Computed values

We ran MACE-MPA-0 (machine-learned potential) on TiRh4In3 [I4/mmm] (remark: doubtful: it relaxed to a cell whose proportions differ from the given one's by over 8%) and found that its bulk modulus B0 is 128 GPa.
We ran r2SCAN+D3(BJ) on Zr4O4TeS3 [#107] and found that its V/N is 16.7 Å3/atom.
When In3Al2P3As2 [R3m] is calculated with PET-OMAD-S (machine-learned potential), the bulk modulus B0 is 66 GPa.
We ran rVV10 on ZrSnSSe3 [#8] (-0.8% equibiaxial strain in (100)) and found that its computed band gap is 0.00 eV.
When Fe5Pt4Ni [#47] (under biaxial strain of +3.6% in the (001) plane, other dimensions fixed) is calculated with DFT (PBEsol), the density of electronic states g(E) within roughly 0.2 eV on either side of the Fermi level is 0.715 states/eV per atom, the spin polarisation near the Fermi level is -42.42 %, the highest spin magnetic moment among all atomic sites is 3.000 μB, the ΔE vs. the undeformed cell is 51.35 meV per atom and the average in-plane stress (σxx + σyy)/2 (tensile > 0) is 15.98 GPa.
When CdHg2Zn2Se5 [#160] (R3m-ordered, unlike-pair fraction 12%) is calculated with PET-MAD-S 1.6+D3(BJ) (machine-learned potential), the ΘD (elastic) is 186.0 K.
When LiBa2RuO6 [Fm-3m] is calculated with DFT (PBEsol), the density of electronic states g(E) within roughly 0.2 eV on either side of the Fermi level is 0.537 states/eV per atom, the G_VRH is 49.81 GPa, the modulus of elasticity (Hill average) is 127.6 GPa, the Voigt-Reuss-Hill Poisson ratio ν_VRH is 0.281, the polycrystalline longitudinal elastic wave velocity vl is 5.111 km s⁻¹ and the polycrystalline shear wave velocity is 2.822 km s⁻¹.
When Sc3In2N5 [#71] is calculated with r2SCAN+SOC, the computed minimum direct band gap is 1.476 eV.
We ran r2SCAN+rVV10 on Sn2SeTe [Pmn21] (+2.4% uniaxial strain along [100], other dimensions held) and found that its reciprocal of the direction-averaged inverse hole effective mass is 0.226 m_0, its ΔE vs. the undeformed cell is 3.415 meV per atom and its uniaxial stress (tension positive) is 1.504 GPa.
When Rh4Sb4SeS3 [#146] (-1.5% equibiaxial strain in (0001)) is calculated with r2SCAN meta-GGA, the me* is 2.57 m_0.
When K3Ag2AuAs2 [#11] is calculated with r2SCAN meta-GGA, the formation energy per atom is -0.50 eV atom⁻¹.
We ran DFT (PBEsol) on CuMn2O4 (copper manganite) [#227] (moments at tetrahedral angles) and found that its density of electronic states g(E) within roughly 0.4 eV on either side of the Fermi level is 0.658 states/eV per atom, its highest spin magnetic moment among all atomic sites is 2.423 μB and its E − E(FM start) is 99.07 meV per Mn atom.
When Fe3Al [Fm-3m] (+1.5% uniaxial strain along [110], other dimensions held) is calculated with PBEsol+DMFT, the maximum long-time d-shell magnetic moment in the paramagnetic phase is 2.215 μB and the largest equal-time local magnetic moment of any d shell is 2.543 μB.
When NaScBi2O6 [#146] is calculated with HSE06 hybrid DFT, the V/N is 14.1 Å3/atom.
We ran B3LYP on CsZn4P2As [#123] and found that its V/N is 23.9 Å3/atom.
We ran rSCAN on RbSc2TlSe4 [P-6m2] and found that its formation energy per atom is -1.64 eV atom⁻¹.
When LaPdIn2Si [#107] (shear strain of +3.6% between the [001] and [100] directions) is calculated with r2SCAN meta-GGA, the nearest-neighbor distance averaged over all atoms is 2.652 Å, the shortest Si–neighbor distance in the first coordination shell is 2.321 Å and the longest center-to-vertex distance in the Si coordination polyhedron is 2.321 Å.
We ran r2SCAN meta-GGA on SrO3 [#113] and found that its reciprocal of the direction-averaged inverse hole effective mass is 2.000 m_0, its G_VRH is 46.65 GPa, its modulus of elasticity (Hill average) is 117.8 GPa, its elastic stiffness constant C11 is 142.2 GPa and its elastic stiffness constant C12 is 82.41 GPa.
When UReB3 [#194] (uniaxially strained by +1.6% along [11-20]) is calculated with r2SCAN meta-GGA, the density of electronic states g(E) within roughly 0.2 eV on either side of the Fermi level is 0.688 states/eV per atom, the ΔE vs. the undeformed cell is 4.718 meV per atom and the uniaxial stress (tension positive) is 7.992 GPa.
We ran DFT (PBEsol) on Sc4FeCo3 [#123] and found that its V/N is 14.5 Å3/atom.
We ran DFT (PBEsol) on RbCl [Fm-3m] (on the lattice of KCl) and found that its Voigt-Reuss-Hill Poisson ratio ν_VRH is 0.361. Measurements on unstrained RbCl (rock salt, Fm-3m) find a Poisson's ratio of 0.299 (298 K, Hill average from single-crystal stiffnesses, ultrasonic pulse).
When CrNb4 [#12] is calculated with MACE-MPA-0 (machine-learned potential) (remark: without LO-TO splitting), the highest phonon wavenumber at q = 0 (without LO–TO splitting) is 205 cm^-1.
When Ag5Au2 [#139] is calculated with rMS-RPBEl, the density of electronic states g(E) within roughly 0.2 eV on either side of the Fermi level is 0.286 states/eV per atom.
We ran PET-OMat-S (machine-learned potential) on Mn2Ni3Zn [#164] and found that its V/N is 12.1 Å3/atom.
We ran DFT (PBEsol) on ZnGa3 [#123] (uniaxially strained by +1% along [110]) and found that its V/N is 16.8 Å3/atom.
We ran r2SCAN+D3(BJ) on PoSe2 [C2/m] and found that its crystal density is 6.932 g/cm^3, its nearest-neighbor distance averaged over all atoms is 2.585 Å, its lattice parameter along the a axis is 8.010 Å, its lattice parameter b is 4.052 Å, its lattice constant c is 5.423 Å and its lattice parameter β (conventional cell) is 92.67 degrees.
We ran r2SCAN meta-GGA on CuVO3 [#204] (-3% equibiaxial strain in (001)) and found that its V/N is 9.0 Å3/atom.
We ran rev-vdW-DF2 on Hf3TiO8 [#221] and found that its formation energy per atom is -3.53 eV atom⁻¹.
We ran HSE06 hybrid DFT on In2AlN2P [P3m1] and found that its computed band gap is 0.00 eV.
We ran LAK on W4IrPtNi2Al8 [Fmm2] (remark: doubtful) and found that its optical extinction coefficient at a wavelength of 589 nm is 3.278.
When Bi3SbS3 [#11] (-2% equibiaxial strain in (100)) is calculated with DFT (PBEsol), the V/N is 28.9 Å3/atom.
When MgCdS2 [#156] (same cell size and shape as MgZnS2) is calculated with DFT-LDA, the me* is 0.20 m_0.